Calculated properties

Crystal & Space group & Case & Functional & Remark & Substitutional energy [eV] \\
\hline
Ga5As3Te3 & Pmm2 & Cd substituting for Ga (next to 3 As and 1 Te), 1 in 15 & vdW-DF2 & doubtful: it includes the strain energy of another functional's geometry & 0.31 \\
CHfN2Zr2 & I4/mmm & substitutional silicon on the carbon site, 1 in 5 & rev-vdW-DF2 & doubtful: it includes the strain energy of another functional's geometry & 3.73 \\